Task: estimate the BEEF-vdW result for Cl2 Rb1 (C2/m, #12) (at the lattice parameters of CsCl$_{2}$).
Answer: lowest optical phonon at the zone centre (negative if imaginary) 24.89 cm⁻¹

Task: estimate the WC result for ScPtAs (F-43m).
Answer: lowest optical phonon at the zone centre (negative if imaginary) 159.2 cm⁻¹